First-principles data

crystal & space group & system & method & remark & result \\
\hline
hexagonal Y$_{3}$Au$_{5}$ & P$\bar{6}$2m, No. 189 & (10$\bar{1}$0) slab, 6.3 Å film & GGA-PBEsol & - & surface energy 1.34 J/m2 \\
tetragonal Ti$_{5}$Ru$_{4}$Rh & P4/mmm, No. 123 & (110) slab, 8.6 Å film & optB88-vdW & - & calculated band gap 0.00 eV \\
tetragonal ordered Ti$_{2}$Ge$_{0.5}$Si$_{0.5}$ & P4/mcc, No. 124 & - & MACE-MPA-0 (machine-learned potential) & - & shear modulus (Hill average) 79.53 GPa; Young's modulus (Hill average) 202.8 GPa; elastic constant C11 253.3 GPa; elastic constant C12 114.9 GPa; elastic constant C13 96.20 GPa; elastic constant C33 232.7 GPa \\
Na3TaS4 & I-42m & (100) surface, 9.2 Å film & r²SCAN & - & ionization energy 5.77 eV \\
trigonal In$_{5}$GaP$_{5}$As & P3m1, No. 156 & neutral Ga monovacancy (VGa), 48-atom cell & r2SCAN0 & doubtful: the moment doesn't fit the electron count, so bands are partly filled on this k-mesh & calculated widest gap near the Fermi level 1.034 eV; calculated gap between filled and empty levels 0.000 eV; net spin moment of the cell 2 μB; largest spin moment on one atom 0.309 μB \\
Ba2InReO6 & Fm-3m & Cd substituting for In, 1 in 4 & r²SCAN & - & density of states within about 0.4 eV of the Fermi level 0.295 states/eV per atom; spin polarisation near the Fermi level 99.35 %; net spin moment of the cell 7 μB; largest spin moment on one atom 1.619 μB \\
LiSnS2 & R-3m & - & r²SCAN & - & energy of formation -0.84 eV/atom \\
LaCo & P63/mmc & Au substituting for Co, 1 in 16 & PBEsol+DMFT & - & largest lasting moment of a d shell in the paramagnet 0.452 μB; largest instantaneous moment of a d shell 1.477 μB \\
triclinic Ti$_{13}$Co$_{2}$ & P$\bar{1}$, No. 2 & - & r2SCAN+rVV10 & - & density of states within about 0.4 eV of the Fermi level 1.141 states/eV per atom \\
MnPdAl2 & P4/mmm & neutral Mn-on-Pd antisite, 32-atom cell, from the pure elements & GGA-PBEsol & - & defect formation energy 1.67 eV \\
monoclinic AgGaSe$_{2}$O$_{8}$ & C2/m, No. 12 & vanadium replacing Se, 1 in 8 & WC & doubtful: the run may have ended in a false, metastable or unconverged electronic or spin state & net spin moment of the cell 0.060 μB; largest spin moment on one atom 0.196 μB \\
MgScGaSe4 & P222, No. 16 & - & WC & doubtful: it includes the strain energy of another functional's geometry & energy of mixing from MgSc2Se4 and MgGa2Se4 in the P-42m structure 19.01 meV/atom \\
MoNiSi & Pnma & (001) surface, 10.4 Å film & GGA-PBEsol & - & surface energy 2.89 J/m2 \\
tetragonal W$_{4}$Mo$_{5}$ & I4/mmm, No. 139 & - & TPSS & - & density of states within about 0.4 eV of the Fermi level 0.587 states/eV per atom \\
trigonal ordered Hf$_{0.6}$Ti$_{0.4}$Se$_{2}$ & P$\bar{3}$m1, No. 164 & - & r2SCAN+D3(BJ) & - & lattice constant a 3.676 Å; lattice constant c 30.65 Å \\
tetragonal Ag$_{3}$Cu$_{2}$ & P4mm, No. 99 & - & GGA-PBEsol & - & density of states within about 0.2 eV of the Fermi level 0.299 states/eV per atom \\